Computed values

DFT-r2SCAN predicts that trigonal AlB in P-3m1, No. 164 has a magnetic moment of 0.00 μB/atom.
r2SCAN+U+rVV10 predicts that monoclinic Mn(O2)(OH)2·4H2O in C2/c, No. 15 has a magnetic moment of 0.00 μB/atom.
r2SCAN+rVV10 predicts that tetragonal Cd3SnP2S2 in P-4m2, No. 115 has a magnetic moment of 0.00 μB/atom.
DFT-r2SCAN gives Li4NbO5 in P-1 a shear modulus of 51 GPa and a Young's modulus of 127 GPa.
DFT-r2SCAN gives trigonal Ca4AuSb3 in P-31m, No. 162 a magnetic moment of 0.00 μB/atom.
r2SCAN+rVV10 predicts that YCoGaTe5 in P1 has an energy above competing phases of 43 meV/atom, a cohesive energy of 3.79 eV/atom and a states at Fermi level of 0.23 per eV per atom.
DFT-r2SCAN predicts that tetragonal MgCo in P4/nmm, No. 129 has a largest atomic moment of 1.93 μB, a magnetisation of 0.67 T, a size of the spin polarisation at Fermi level of 47 % and a lead of parallel spins over the best other order of 23 meV per magnetic atom.
DFT-r2SCAN gives triclinic Ba3FeWN5 in P-1, No. 2 a calculated band gap of 1.55 eV.